1. MnPd11 (Immm), spins ferromagnetic: DFT (r2SCAN) (remark: doubtful: it includes the strain energy of another functional's geometry) E_f -0.13 eV/atom